Calculated properties

Within r2SCAN+D4, Cd2O(OH)2 (P-3m1) is found to have a lowest optical phonon frequency at Γ of 72 cm^-1, a highest Γ-point phonon frequency including LO–TO splitting of 3812 cm^-1 and an out-of-plane static dielectric constant of 5.89. Within r2SCAN+rVV10, Zr2Se3S3 (Pm, No. 6) is found to have a lowest optical phonon frequency at Γ of 71 cm^-1, a highest Γ-point phonon frequency including LO–TO splitting of 530 cm^-1 and an average frequency of the IR-active modes of 201 cm^-1. PbNd2Si2Se8 (C2/c, No. 15) was studied in r2SCAN+rVV10, where its lowest optical phonon frequency at Γ equals 31 cm^-1 and its maximum phonon frequency ω_max equals 447 cm^-1. magnesium iridium oxide (Mg3IrO6) (R-3, No. 148) was studied in r2SCAN, where its lowest optical phonon frequency at Γ equals 119 cm^-1. defect chalcopyrite MnGa2Se4 was studied in r2SCAN+rVV10, where its lowest optical phonon frequency at Γ equals 76 cm^-1. Na2MnGeO4 (Pc, No. 7) was studied in r2SCAN, where its lowest optical phonon frequency at Γ equals 95 cm^-1. Within r2SCAN, Ti4CN3 (R-3m) is found to have a lowest optical phonon frequency at Γ of 165 cm^-1 and a highest Γ-point phonon frequency without LO–TO splitting of 684 cm^-1. chalcopyrite LiAlTe2 was studied in r2SCAN+rVV10, where its lowest optical phonon frequency at Γ equals 53 cm^-1, its highest Γ-point phonon frequency including LO–TO splitting equals 359 cm^-1 and its average frequency of the IR-active modes equals 236 cm^-1. yttrium germanide (Y3Ge2) (P4/mbm, No. 127) was studied in optB86b-vdW, where its lowest optical phonon frequency at Γ equals 95 cm^-1 and its highest Γ-point phonon frequency without LO–TO splitting equals 190 cm^-1. Within r2SCAN+U, nickel molybdenum oxide (Ni2Mo3O8) (P6_3mc, No. 186) is found to have a lowest optical phonon frequency at Γ of 55 cm^-1. BaZnIn6 (P4/mmm) was studied in r2SCAN, where its lowest optical phonon frequency at Γ equals -30 cm^-1 and its highest Γ-point phonon frequency without LO–TO splitting equals 172 cm^-1. Within r2SCAN+U, zirconium vanadium oxide (Zr15VO32) (P1, No. 1) is found to have a lowest optical phonon frequency at Γ of 86 cm^-1.